First-principles data

Task: estimate the r²SCAN molecular dynamics result for the recoil ejection of MoBr from the surface of initially clean Mo(110) with 7.2 Br atoms added per nm² (11.04 eV outward recoil normal to the surface applied to all of MoBr including shared ligands, one trajectory, 10 Mo-Mo, 1 Mo-Br, 2 Br-Mo bonds to the surface, Mo 2.07 Å below the highest atom, A = 0.84 nm², T = 0 K).
Answer: magnetic moment within the MoBr's atomic spheres (at 164.98 fs) 3.92 μB, magnetic moment within the MoBr's atomic spheres (at 207.86 fs) 3.99 μB, magnetic moment within the MoBr's atomic spheres (at 269.58 fs) 3.82 μB and magnetic moment within the MoBr's atomic spheres (at 364.18 fs) 3.91 μB